DFT results

1. TiSnO4 in P21/c: MACE-MPA-0 (machine-learned potential) (remark: doubtful: the cell and its end members may not have kept one structure) mixing energy relative to SnO2 and TiO2 in the Pa-3 structure 5.162 meV per atom
2. TiSn3O8 in R-3: PBE (remark: doubtful: the cell and its end members may not have kept one structure) mixing energy relative to SnO2 and TiO2 in the Pa-3 structure 5.627 meV per atom